compound  method  remark  migration activation energy Em of interstitial(cy) Si parallel to [1-20] [eV]
Si diffusion along the bcc W Σ5[001](210) STGB  PBEsol  the same calculation in r2SCAN missed its lab check  2.29